Simulation summary

compound	space group	system	theory	surface energy [J/m²]
AlCsHgSe₃	P2₁/c, monoclinic	(012) slab	r²SCAN	0.10
KNbO₂	P6₃/mmc, hexagonal	(0001) slab	r²SCAN	0.52
Al₆LiSi	R-3m, rhombohedral	(01-12) slab	r2SCAN+rVV10	1.05
TiWRu4ZnSn	P4/mmm	(113) surface	r²SCAN	2.52
Li2SiN4S	I-4	(110) surface	r²SCAN	1.93
Bi₄ClI₃O₄	Amm2, orthorhombic	(015) slab	r2SCAN+rVV10	0.35
AlCsHg₂Te₄	P3₁21, trigonal	(01-12) slab	r²SCAN	0.19
GeMo₂Tc	P4₂/mmc, tetragonal	(210) slab	GGA-PBEsol	2.51
MoN₂Zr	Pnma, orthorhombic	(101) slab	r²SCAN	2.03
LiOSr	P4/nmm, tetragonal	(210) slab	r²SCAN	0.58
CsPbRbZn	Pnma, orthorhombic	(210) slab	r²SCAN	0.24
CuBe2AlSe4	I-4	(102) surface	r²SCAN	0.53